First-principles data

Formula, Symmetry, Case, Functional, Remark, Result
cubic tungsten (W), Pm-3n, "carbon interstitial defect (C_i), CH4/H2 atmosphere at 1 bar per gas, in the absence of compound formation", PBEsol on rescaled r2SCAN geometries, the same calculation in r2SCAN missed its lab check on heats of solution, "log₁₀ ceq (dissolved C atoms per host atom, T = 100 °C) -30.8; log₁₀ ceq (dissolved C atoms per host atom, T = 400 °C) -14.5; log₁₀ ceq (dissolved C atoms per host atom, T = 800 °C) -6.7"
single rhodium adatom at a close-packed step of Al(100), -, -, DFT (PBEsol), "the same calculation in r2SCAN+rVV10 missed its lab check on barriers; the adatom is metastable, as it's lower once it enters or rearranges the surface", "migration barrier along the step bottom, by hopping 0.737 eV"
"NH2/H-terminated Si(100)-(2×1) (one of each per dimer, all NH2 on the same side of the dimer row)", -, "reaction N-H* + Ti(NMe2)4 → N-Ti(NMe2)3* + HNMe2 (first ligand exchange), 1.18 nm² surface cell", rev-vdW-DF2//r2SCAN+rVV10, r2SCAN+rVV10 missed its lab check on barriers, "energy barrier relative to the adsorbed reactants 0.60 eV; transition state energy ETS referenced to the non-interacting reactants -0.06 eV; ΔE‡_rev (adsorbed products → TS) 0.48 eV; overall activation energy (maximum energy increase from any state to any later state, including desorption) 0.60 eV"
"surface Al(CH3)3 splitting into Al(CH3)2 and CH3, all adsorbed, on Al/Ir-terminated IrAl(110) precovered with 2.9 CH2CHCH2 per nm²", -, 1.02 nm² surface supercell, rev-vdW-DF2, this method puts whole depositions too far uphill; a bond is so stretched that an adsorbate may be little more than its pieces; an adsorbed state may be short-lived; it may split as it lands, energy of reaction with all species adsorbed separately -0.57 eV
Al0.25Ga0.75N with Si3N4 films on its polar faces, -, Si atom (bonded to 3 N at 1.73 to 2.10 Å and 1 Ga at 2.53 Å; 2.5 Å from the defect's centre; 1.7 Å into the amorphous Si3N4 from the interface at the metal face (0001) of Al0.25Ga0.75N) at a Ga dangling bond (backed by three N) (charge -1; 0.5 Å into the Al0.25Ga0.75N from the interface at the metal face (0001) of Al0.25Ga0.75N) in a stack, hybrid DFT (HSE06), one small model of the interface; the defect has rebonded away from its first site, IAO atomic charge of silicon in the electronic ground state 1.03 e
gas-phase bond fission of ZnCl(NC4H8) yielding Zn(NC4H8) + Cl, -, ligand: pyrrolidino, CCSD(T)//ωB97X-D3(BJ), not checked against measurements, bond dissociation energy at 0 K 4.65 eV
interstitial O near the interface of SiO2 on Si0.75Ge0.25(001) strained to Si, -, "1.7 Å into the Si0.75Ge0.25 from interface 1, bonded to 3 Si at charge +2, bonded to 2 Si at charge 0", TASK, one site in one model; shallow levels aren't counted, thermodynamically stable charge state for all Fermi levels in the Si0.75Ge0.25 gap 0.00 e
HfSe2-supported ZrSSe layer (S-Zr-Se upward) in AbC BaC registry, -, "stacking notation starts at the bottom, capitals mark anions, common in-plane lattice imposed on the layers", DFT-LDA, not checked against measurements, vacuum-aligned VBM (upper-side vacuum) -5.689 eV; CB edge position vs. top vacuum level -5.465 eV
hexagonal La2O3, P-3m1, "Ni on La's site, net spin 1 μB at charge -2 and 0 μB at charge -3", DD-r2SCAN, it has rearranged away from the named sites; a lower electronic state was found, total mass-weighted distortion ΔQ (-2/-3) 5.23 amu^½ Å; maximum displacement of any atom between the q = -2 and q = -3 geometries 0.50 angstrom
aqueous-phase HF attack cleaving the B–O linkage of a B(OH)2-OSi(OH)3 cluster representing borosilicate glass, -, "associative pathway, 2 additional explicit waters, etchant concentration 1 mol/L", LC-ωPBE-D3(BJ)/SMD//B3LYP-D4, this method missed its lab check, "free energy of the pre-reaction complex with respect to the isolated reactants at 25 °C 22.3 kJ/mol; relative Gibbs energy of TS1 (B-F bond forming and H transfer, 25 °C, separated reactants taken as zero) 62.8 kJ/mol; free-energy difference at 25 °C (first intermediate, an adduct, minus separated reactants) 28.5 kJ/mol; G(INT2, adduct) − G(separated reactants) at 25 °C 35.9 kJ/mol; free energy of the third transition state (B-O bond breaking) with respect to the isolated reactants at 25 °C 52.1 kJ/mol; G_rel of the product complex (25 °C, reference: infinitely separated reactants) 18.9 kJ/mol"
Ga-Zn-O in the amorphous phase (Ga:Zn at. ratio 1:2), -, "O atom (neighbours Zn at 1.90 Å (which has 4 O), Zn at 1.92 Å (4 O), Zn at 1.93 Å (4 O)), sample 7, generated by quenching, no defect introduced, smeared by 1 eV, energy axis anchored to the peak position measured for ZnO", r2SCAN with half a core hole, such values missed their lab check; a learned potential made the glass, rising-edge energy at 0.25 Mb in the O K-edge absorption spectrum 531.27 eV; center of mass of the O K-edge XAS spectrum between 528 and 548 eV 538.64 eV; O K-edge XANES peak energy (peak 1 of 2) 536.6 eV; hν at the 2nd of 2 O K-edge absorption maxima 541.2 eV
amorphous In-Ga-Zn-O (In:Ga:Zn = 4:2:3), -, "In atom (bonded to 5 O; 3.58 Å from the defect) at an O vacancy (charge 0; the missing O was bonded to 2 In and 2 Zn; nearest metals Zn at 1.8 Å, In at 1.9 Å, Zn at 2.1 Å, In at 2.4 Å and Ga at 3.4 Å)", LAK on r2SCAN geometries, "such values missed their lab check, which had only other elements; a learned potential made the glass", quadrupole coupling constant C_Q of ¹¹⁵In 159 MHz
"4H-SiC:O (P63mc, 1.56% of Si sites, [O] = 7.6×10²⁰ cm⁻³)", -, "ordered neutral dopants, h site next to 4 C, undoped-host r2SCAN lattice, site symmetry Cs, no SOC", TASK on r2SCAN geometries, "not checked against measurements; another form is close in energy, and other methods may prefer it", calculated mean energy of the second-lowest minority-spin impurity band in the gap above the valence band edge 2.52 eV; calculated lower band edge of the second-lowest minority-channel impurity band in the gap above EV 2.45 eV; calculated upper edge of the second-lowest minority-spin in-gap impurity band relative to the VBM 2.68 eV; filling fraction of the second-lowest in-gap impurity band in the minority-spin channel 0.0 %; O share of the second-lowest minority-spin impurity band in the gap 11 %; projected weight on the oxygen dopant's neighbours of the second-lowest minority-spin impurity band in the band gap 50 %
one strontium atom on an unsupported InSe monolayer with one selenium vacancy on the upper side, -, -, r2SCAN+rVV10, not checked against measurements; leaving the opening costs more; a lower state that displaces an atom of the sheet isn't counted, activation energy for penetration of the sheet from its lowest-energy site 1.40 eV
hexagonal hafnium diboride (HfB2), P6/mmm, migration of the silver interstitial, DFT (r2SCAN), not checked against measurements; a lower path may be missing, "Em in the (001) plane 3.99 eV; upper limit on the migration energy for diffusion in all three dimensions 4.26 eV; activation energy for migration as a true interstitial, with no stop on a host atom's site 0.19 eV"
low quartz (silica), -, "germanium-vacancy pair (Ge_Si–V_O), total magnetization (μB): 0 for q = +2, 1 for q = +1", DFT (r2SCAN), one charge is never the lowest (negative U); an unsure charge correction; one vibration describes it poorly; such values missed their lab check, "SHR in charge state +2, from the geometry of charge state +1 88; ħω_eff, charge state q = +2, along the +2/+1 configuration coordinate 18 meV; SHR in charge state +1, from the geometry of charge state +2 96; ħω_eff, charge state q = +1, along the +2/+1 configuration coordinate 29 meV"
amorphous Ga-Zn oxide (Ga:Zn = 1:5), -, "O atom (bonded to 1 Ga and 2 Zn; 2.68 Å from the defect) at interstitial H (charge -1; as a hydroxyl; nearest metals Zn at 2.4 Å, Zn at 2.4 Å, Zn at 2.5 Å, Ga at 2.6 Å and Zn at 2.8 Å)", LAK on r2SCAN geometries, "such values missed their lab check; a learned potential made the glass; metals trap two of the electrons, and in HSE06 such forms are almost never as stable as charge +1", oxygen-17 quadrupolar coupling C_Q 3.97 MHz
hydroxylated α-Al2O3 (0001) slab with 15.3 bridging OH per square nanometre, -, "recoil ejection of H from the surface, outermost H coordinated to 1 O of the surface, kicked straight out along the normal, lateral cell area 1.37 nm², 0 K", r2SCAN+rVV10 on r2SCAN geometries, not checked against measurements, neutral H removal energy at frozen geometry 5.04 eV
MgZn3Se4, P-43m, "La on Zn's site, an ordered alloy", DFT (r2SCAN), -, Bader charge of the La atom in charge state +1 1.85 e
cubic trimolybdenum silicide (Mo3Si), Pm-3n, "vacancy-mediated migration of zirconium, on the Mo sublattice, in a pair with one Mo vacancy", DFT (r2SCAN), -, Bader charge on Zr at the saddle point 1.22 e; Zr magnetic moment at the saddle point 0 μB; relaxation volume ΔV_rel at the transition state 3.3 Å³; shortest Zr-Mo interatomic distance at the saddle point 2.49 angstrom; shortest Zr-Si interatomic distance at the saddle point 2.73 angstrom
clean (111) surface of platinum, -, "band of the symmetric Ru-O stretch of O bonded to Pt and Ru (one mode per cell) at the reacting site after the step RuO4 → RuO3* + O*, 1.1 nm² supercell", r2SCAN+rVV10, the product may have lower forms, average bond length for the stretching mode 1.783 angstrom; axial component of the bond's Cartesian interatomic force constant 24.4 eV/Å²
a Ge dangling bond (backed by two Ge and one O) near the interface of Al2O3 on Ge(001), -, "0.9 Å into the Ge from interface 1, the upper (001) face of Ge against Al2O3, total charge 0, reaction: Ge• + HF → Ge-F + H", LC-ωPBE, "one path at one site in one model; the released atom ends up bonded, not free; the products have a lower arrangement; not checked against measurements", "EFS − E(DB⁰) − E(HF, gas) -0.53 eV"
the gas-phase protolysis MoO(CH3O)Cl3 + CH3OH → MoO(CH3O)2Cl2 + HCl, -, -, PBE0-D3(BJ)//ωB97X-D3(BJ), the same calculation in ωB97M-V missed its lab check on activation energies, enthalpy of the singlet transition state relative to the separated reactants at 298 K -4.8 kJ/mol
In-Zn-O in the amorphous phase (In:Zn at. ratio 1:5), -, "Zn atom (bonded to 4 O; to 5 O without the defect; 2.24 Å from the defect) at an O vacancy (charge +2; the missing O was bonded to 1 In and 3 Zn; nearest metals Zn at 2.2 Å, In at 2.3 Å, Zn at 2.3 Å, Zn at 2.5 Å and Zn at 3.3 Å)", LAK on r2SCAN geometries, "such values missed their lab check; a learned potential made the glass; the sign means little, as η is near 1", QCC C_Q for Zn-67 20.4 MHz
clean (0001) surface of ruthenium, -, "band of the Al-C stretch of CH3 bonded to Al (one mode per cell) at the reacting site after the step AlMe2(OiPr) → AlMe(OiPr)* + Me*, 1.0 nm² supercell", DFT (PBEsol), not checked against measurements; the product may have lower forms, IR intensity per cell with the field normal to the surface 4.7 km/mol
clean rutile SnO2(110) surface, -, "etch step NF3(g) → 2 F (each on 1 Sn) + NF (on 1 O) (NF3 breaking its N-F bond), 1.29 nm² supercell", transition-state theory on RPBE//r2SCAN+rVV10, not checked against measurements; sensitive to the slab's thickness, log10(r/s⁻¹) for barrier crossing per vacant site from the gas at 1 Torr and 25 °C -5.4; log10(r/s⁻¹) for barrier crossing per vacant site from the gas at 1 Torr and 250 °C -2.4; log10(r/s⁻¹) for barrier crossing per vacant site from the gas at 1 Torr and 600 °C -0.6
orthorhombic rhodium silicide (RhSi), Pnma, "P bound to the Si vacancy, phosphorus with 6 Rh and 2 Si in its coordination shell", RPBE on rescaled r2SCAN geometries, "not checked against measurements; the lowest interstitial has a host atom off its site, which may take a high barrier to reach; in the undisturbed crystal it would dissolve less, bind to vacancies more strongly and perhaps move faster", "Eb of interstitial P to the vacancy (no ZPE, Eb > 0 for attraction) 5.04 eV; energy released when the vacancy captures an interstitial P atom (positive if exothermic, with r²SCAN zero-point correction) 5.04 eV"
bare GaN(10-10), -, "surface N atom (bonded to 3 Ga, and to C of the adsorbate; level with the adsorbate-free surface's top heavy atom) beside intact adsorbed acetylacetone (enol), coverage 1.01 per nm²", r2SCAN ΔSCF on r2SCAN+rVV10 geometries, "its lab check passed, but had no case like this; at best metastable, as a reacted form is lower", "EB(N 1s) (adsorbate-free surface E_vac = 0, calibrated to one experimental line) 402.21 eV; N 1s chemical shift referenced to the substrate's own N 1s line 0.42 eV; N 1s CLS in the initial-state approximation, relative to the substrate peak 0.11 eV; N 1s final-state shift vs. the substrate line 0.31 eV"
In-Ga-O in the amorphous phase (In:Ga at. ratio 1:2), -, "O atom (bonded to 1 In and 2 Ga; 3.73 Å from the defect) at interstitial H (charge -1; as a hydroxyl; nearest metals Ga at 2.4 Å, Ga at 2.5 Å, Ga at 2.8 Å, In at 2.9 Å and In at 3.2 Å)", LAK on r2SCAN geometries, "such values missed their lab check; a learned potential made the glass; metals trap two of the electrons, and in HSE06 such forms are almost never as stable as charge +1; includes a lasting rearrangement of the glass", oxygen-17 quadrupolar coupling C_Q 4.48 MHz
HCOOH* → COOH* + H* on acac-precovered Mo(110) (2.3 acac/nm²), -, "1.75 nm² cell, acac: acetylacetonate", RPBE//rev-vdW-DF2, the layer has a lower arrangement that the search missed; the saddle is mainly another motion than the bond's breaking; the clean surface's cell may differ in width, difference in gas-referenced transition-state energy between the covered and clean surfaces (covered − clean) 0.53 eV
"(0001) face of wurtzite-structure ZnO after hydroxylation, carrying 5.6 OH bridges per nm²", -, "C atom (bonded to 3 H and Si; one of 3 alike) of intact adsorbed SiMe3(NMe2), adsorbed at a surface density of 0.92 × 10¹⁴ per cm²", r2SCAN+rVV10, the slab has an unscreened polarization field; a bond of the surface opens, "bond distance R(C–H) 1.09 angstrom; bond distance R(C–Si) 1.86 angstrom; height along the surface normal, measured from the adsorbate-free slab's topmost heavy atom 2.2 angstrom"
a-HfO2 with OH coverage of 6.7 nm⁻², -, "surface O atom (bonded to 2 Hf, and to Zn of the adsorbate; 1.0 Å below the adsorbate-free surface's top heavy atom) beside the adsorbed product of the step O-H* + ZnEt2 → O-ZnEt* + C2H6, adsorbed at a surface density of 0.84 × 10¹⁴ per cm²", PBEsol ΔSCF on r2SCAN+rVV10 geometries, "its lab check passed, but had no case like this; one small patch, and a learned potential made the glass; the product may have lower forms", "EB(O 1s) (adsorbate-free surface E_vac = 0, calibrated to one experimental line) 534.67 eV; O 1s chemical shift referenced to the substrate's own O 1s line 0.16 eV"